Within PBE, Ni7Ru (Im-3m) is found to have a magnetic moment of 0.5 μB per atom. Mn2Fe5Ni (Amm2) was studied in PBE, where its magnetic moment equals 1.6 μB per atom. gamma′-Fe4N was studied in PBE, where its magnetic moment equals 2.0 μB per atom. In experiments on Fe4N (Pm-3m), the saturation moment per atom is 1.8 μB (γ', 0 K). Within LDA, RuNiCu2 (Cm) ((100) in-plane biaxial strain of +2%) is found to have a magnetic moment of 0.0 μB per atom.